[MACE-MPA-0 (machine-learned potential)] AlAg₂Mn₂S₆ in C2/m, No. 12 (remark: without LO-TO splitting): top optical phonon = 355 cm-1
[MACE-MPA-0 (machine-learned potential)] CoMo₂Ti₃ in P4/mmm, No. 123 (remark: without LO-TO splitting): top optical phonon = 265 cm-1
[PET-OMat-S (machine-learned potential)] In₃Ag₂ in P4/mbm, No. 127 (remark: without LO-TO splitting): top optical phonon = 129 cm-1
[MACE-MPA-0 (machine-learned potential)] Ga₃In₄Te₆Se in P1̄, No. 2 (remark: without LO-TO splitting): top optical phonon = 114 cm-1